| Crystal | Space group | Case | Theory | Change in total magnetic moment of the cell on adding one Ni atom [Bohr magnetons] |
|---|---|---|---|---|
| CuGeAsTe | R3m | interstitial Ni | r²SCAN+rVV10 | 0.00 |
| Hf2TiC3 | P-3m1 | interstitial Ni | r²SCAN | 0.00 |